| Formula | Symmetry | Case | Method | Result |
|---|---|---|---|---|
| monoclinic Mg2CuGeO4 | #8 | +1.5% uniaxial strain along [001] | rev-vdW-DF2 | largest Mg–ligand distance in the first coordination shell 2.149 angstrom; mean transverse normal strain -0.320 % |
| orthorhombic MgZn2Te3 | #44 | +1% biaxial strain in the (001) plane | r²SCAN | largest Mg–ligand distance in the first coordination shell 2.806 angstrom; perpendicular strain ε⊥ along the (001) normal -1.167 % |
| forsterite (Mg2SiO4) | - | -4.5% uniaxial strain along [100] | GGA-PBEsol | largest Mg–ligand distance in the first coordination shell 2.202 angstrom; mean transverse normal strain 1.031 % |
| monoclinic Mg2GeO2S2 | #8 | +2.4% biaxial strain in the (001) plane | GGA-PBEsol | largest Mg–ligand distance in the first coordination shell 2.596 angstrom; perpendicular strain ε⊥ along the (001) normal -0.813 % |
| MgCd2SnO4 | Amm2 | +2% uniaxial strain along [010] | r²SCAN+D3(BJ) | largest Mg–ligand distance in the first coordination shell 2.034 angstrom; mean transverse normal strain -0.560 % |
| orthorhombic MgAl3 | #65 | +1.5% biaxial strain in the (001) plane | GGA-PBEsol | largest Mg–ligand distance in the first coordination shell 2.951 angstrom; perpendicular strain ε⊥ along the (001) normal -1.717 % |
| MgZn2O3 | Cm | -0.75% biaxial strain in the (001) plane | DFT-LDA | largest Mg–ligand distance in the first coordination shell 1.950 angstrom; perpendicular strain ε⊥ along the (001) normal 0.880 % |
| orthorhombic Li4BaMgSi2 | #25 | -3.6% biaxial strain in the (100) plane | GGA-PBEsol | largest Mg–ligand distance in the first coordination shell 3.272 angstrom; perpendicular strain ε⊥ along the (100) normal 1.691 % |
| orthorhombic ordered Mg0.75Zn0.25O | #65 | -1.2% biaxial strain in the (001) plane | GGA-PBEsol | largest Mg–ligand distance in the first coordination shell 2.108 angstrom; perpendicular strain ε⊥ along the (001) normal 0.676 % |
| HT-clinoenstatite MgSiO3 | - | +1.5% biaxial strain in the (001) plane | r²SCAN | largest Mg–ligand distance in the first coordination shell 2.335 angstrom; perpendicular strain ε⊥ along the (001) normal -0.976 % |
| MgCd2Zn2Te5 | Imm2 | +1% biaxial strain in the (001) plane | GGA-PBEsol | largest Mg–ligand distance in the first coordination shell 2.783 angstrom; perpendicular strain ε⊥ along the (001) normal -1.268 % |
| orthorhombic Mg3SeTe2 | #44 | +3% uniaxial strain along [100] | GGA-PBEsol | largest Mg–ligand distance in the first coordination shell 2.793 angstrom; mean transverse normal strain -1.119 % |
| orthorhombic BaCaMg2Zn2 | #38 | +1% biaxial strain in the (100) plane | GGA-PBE | largest Mg–ligand distance in the first coordination shell 3.653 angstrom; perpendicular strain ε⊥ along the (100) normal -0.721 % |
| MgZnW2O8 | P2 | -1% uniaxial strain along [001] | GGA-PBEsol | largest Mg–ligand distance in the first coordination shell 2.146 angstrom; mean transverse normal strain 0.326 % |
| orthorhombic MgCdW2O6 | #31 | - | GGA-PBEsol | largest Mg–ligand distance in the first coordination shell 2.434 angstrom |
| orthorhombic Mg3Zn4S3Se4 | #44 | -1.5% biaxial strain in the (001) plane | GGA-PBEsol | largest Mg–ligand distance in the first coordination shell 2.535 angstrom; perpendicular strain ε⊥ along the (001) normal 1.900 % |
| monoclinic ordered Mg0.5Zn0.5O | #6 | -2.25% biaxial strain in the (001) plane | GGA-PBE | largest Mg–ligand distance in the first coordination shell 1.989 angstrom; perpendicular strain ε⊥ along the (001) normal 2.333 % |
| Mg3SnSe2Te2 | Pmmm | +0.75% uniaxial strain along [001] | r²SCAN | largest Mg–ligand distance in the first coordination shell 2.993 angstrom; mean transverse normal strain -0.184 % |
| thortveitite-type Mg2As2O7 | #12 | +0.8% uniaxial strain along [100] | GGA-PBEsol | largest Mg–ligand distance in the first coordination shell 2.182 angstrom; mean transverse normal strain -0.243 % |
| MgSnO2 | P21/m | -1% uniaxial strain along [010] | GGA-PBEsol | largest Mg–ligand distance in the first coordination shell 2.025 angstrom; mean transverse normal strain 0.200 % |
| monoclinic MgZn5O6 | #8 | +2.4% uniaxial strain along [100] | GGA-PBE | largest Mg–ligand distance in the first coordination shell 2.001 angstrom; mean transverse normal strain -0.826 % |
| monoclinic MgSnZn2O4 | #12 | at 8 GPa | r²SCAN | largest Mg–ligand distance in the first coordination shell 2.110 angstrom; change in cell volume -6.643 % |
| Mg2ZnCl6 | C2/m | -1% biaxial strain in the (100) plane | PBE+D3(BJ) | largest Mg–ligand distance in the first coordination shell 2.500 angstrom; perpendicular strain ε⊥ along the (100) normal 0.558 % |